Calculated properties

Within DFT-HSE06, Zr3W3Ir2 (Pmm2) is found to have an average DOS within approximately ±0.2 eV of the Fermi level of 0.491 states/eV per atom.
Al4MnCo2 (I4mm, #107) was studied in r2SCAN+rVV10 (remark: not the ground state; doubtful), where its average DOS within approximately ±0.2 eV of the Fermi level equals 0.610 states/eV per atom.
Zn2Gd (Fd-3m) was studied in DFT-r2SCAN, where its average DOS within approximately ±0.2 eV of the Fermi level equals 0.497 states/eV per atom and its maximum site-projected spin moment equals 6.896 Bohr magnetons.
Pd3IrY2 (R-3m, #166) was studied in TASK, where its average DOS within approximately ±0.2 eV of the Fermi level equals 0.696 states/eV per atom.
Within AM05, Ni2RuInC (P4/mmm, #123) is found to have an average DOS within approximately ±0.2 eV of the Fermi level of 0.512 states/eV per atom.
Within DFT-PBEsol, B2 RuV (Pm-3m, #221) (started as CsCl type) is found to have an average DOS within approximately ±0.2 eV of the Fermi level of 1.610 states/eV per atom, a mean Fermi velocity ⟨vF⟩ of 3.075 10⁵ m/s, a Hill-averaged shear modulus GH of 84.92 GPa, an E_VRH of 231.1 GPa, an elastic constant C11 of 355.2 GPa and an elastic constant C12 of 236.6 GPa.
CuPtCo5 (I4mm, #107) (+2.25% shear strain between [110] and [001]) was studied in HSE12 (remark: doubtful: the cells may be in different spin or electronic states, so their differences needn't come from the stated change), where its average DOS within approximately ±0.2 eV of the Fermi level equals 0.255 states/eV per atom, its spin polarisation in the vicinity of the Fermi level equals -19.46 % and its maximum site-projected spin moment equals 2.317 Bohr magnetons.
SnSiP2 (I-42d, #122) was studied in AM05, where its average DOS within approximately ±0.2 eV of the Fermi level equals 0.143 states/eV per atom.
Within DFT-PBEsol, BaAg2Ga3 (P6/mmm) is found to have an average DOS within approximately ±0.2 eV of the Fermi level of 0.333 states/eV per atom.
Within DFT-PBEsol, IrMn2 (C2/m, #12) (at 3 GPa) is found to have an average DOS within approximately ±0.2 eV of the Fermi level of 0.985 states/eV per atom.
Ga5CoZr (P4/mmm, #123) (on the lattice of LuCoGa5) was studied in mBEEF, where its average DOS within approximately ±0.2 eV of the Fermi level equals 0.379 states/eV per atom.
nickel trialuminide (Pmmm, #47) (-0.8% biaxial strain in the (010) plane) was studied in DFT-r2SCAN, where its average DOS within approximately ±0.2 eV of the Fermi level equals 0.387 states/eV per atom, its mean Fermi velocity ⟨vF⟩ equals 7.485 10⁵ m/s, its total energy per atom referenced to zero strain equals 1.155 meV per atom and its mean biaxial stress (tension positive) equals -1.851 GPa.
Within OFR2, Au2PdF5 (C2/m, #12) (remark: doubtful) is found to have an average DOS within approximately ±0.2 eV of the Fermi level of 0.306 states/eV per atom.
BaAu2AlSn (P4/nmm) (at 1.5 GPa) was studied in DFT-PBEsol, where its average DOS within approximately ±0.2 eV of the Fermi level equals 0.559 states/eV per atom.
In2NiIr2Ti3Mg (Amm2, #38) was studied in mBEEF, where its average DOS within approximately ±0.2 eV of the Fermi level equals 0.481 states/eV per atom.
Within rVV10, Co5Nb3Ti2 (P4/mmm, #123) (on the lattice of Ti2Nb3Ru5) is found to have an average DOS within approximately ±0.2 eV of the Fermi level of 0.957 states/eV per atom, a spin polarisation in the vicinity of the Fermi level of 40.73 % and a maximum site-projected spin moment of 1.483 Bohr magnetons.